{"compound": "SrHCl", "space_group": "P4/nmm, tetragonal", "method": "r2SCAN+rVV10", "magnetic moment [Bohr magnetons per atom]": 0.0}
{"compound": "SrPbAlNbO6", "space_group": "F-43m", "method": "r²SCAN", "magnetic moment [Bohr magnetons per atom]": 0.0}
{"compound": "CsRbSn2Bi2", "space_group": "P-6m2, hexagonal", "method": "r2SCAN+rVV10", "magnetic moment [Bohr magnetons per atom]": 0.0}
{"compound": "Na2Pb2O3", "space_group": "C2", "method": "r²SCAN", "magnetic moment [Bohr magnetons per atom]": 0.0}
{"compound": "KBaCu2P2", "space_group": "P-3m1, trigonal", "method": "r²SCAN", "magnetic moment [Bohr magnetons per atom]": 0.0}
{"compound": "AgLaOTe", "space_group": "P4/nmm", "method": "GGA-PBE", "magnetic moment [Bohr magnetons per atom]": 0.0}
{"compound": "B2 ScMg", "method": "GGA-PBEsol", "magnetic moment [Bohr magnetons per atom]": 0.0}
{"compound": "Rh4PbBi", "space_group": "F-43m, cubic", "method": "r²SCAN", "magnetic moment [Bohr magnetons per atom]": 0.0}
{"compound": "Ba3SrO4", "space_group": "Pmmm, orthorhombic", "method": "r²SCAN", "magnetic moment [Bohr magnetons per atom]": 0.0}
{"compound": "Ba2AsH", "space_group": "P-3m1", "method": "r²SCAN", "magnetic moment [Bohr magnetons per atom]": 0.0}
{"compound": "In3GaN4", "space_group": "Cm, monoclinic", "method": "r²SCAN", "magnetic moment [Bohr magnetons per atom]": 0.0}
{"compound": "Sb4O5", "space_group": "P3m1, trigonal", "method": "r²SCAN", "magnetic moment [Bohr magnetons per atom]": 0.0}
{"compound": "Ba5Se3Cl4", "space_group": "R-3m, rhombohedral", "method": "r2SCAN+rVV10", "magnetic moment [Bohr magnetons per atom]": 0.0}
{"compound": "La3MgSb2", "space_group": "P-4m2, tetragonal", "method": "r²SCAN", "magnetic moment [Bohr magnetons per atom]": 0.3}
{"compound": "Y3Ag4Si4", "space_group": "Immm, orthorhombic", "method": "r²SCAN", "magnetic moment [Bohr magnetons per atom]": 0.0}
{"compound": "RbNaAl2Se4", "space_group": "I422, tetragonal", "method": "r2SCAN+rVV10", "magnetic moment [Bohr magnetons per atom]": 0.0}
{"compound": "Rb3PdF5", "space_group": "P4bm, tetragonal", "method": "r²SCAN", "magnetic moment [Bohr magnetons per atom]": 0.0}
{"compound": "LaCu4PO", "space_group": "Cmcm, orthorhombic", "method": "GGA-PBEsol", "magnetic moment [Bohr magnetons per atom]": 0.0}
{"compound": "Zr3Te2", "space_group": "I4/mmm, tetragonal", "method": "r2SCAN+D4", "magnetic moment [Bohr magnetons per atom]": 0.0}
{"compound": "Y2CuAl", "space_group": "Fm-3m", "method": "r²SCAN", "magnetic moment [Bohr magnetons per atom]": 0.0}
{"compound": "Li3Pa7P6S10", "space_group": "P1, triclinic", "method": "r2SCAN+rVV10", "magnetic moment [Bohr magnetons per atom]": 0.0}
{"compound": "Cu4O(SO4)", "space_group": "I-4", "method": "r2SCAN+D4", "magnetic moment [Bohr magnetons per atom]": 0.0}
{"compound": "KPo2", "space_group": "Fd-3m, cubic", "method": "r²SCAN", "magnetic moment [Bohr magnetons per atom]": 0.0}
{"compound": "TaI2ClF6", "space_group": "C2/c", "method": "r²SCAN", "magnetic moment [Bohr magnetons per atom]": 0.0}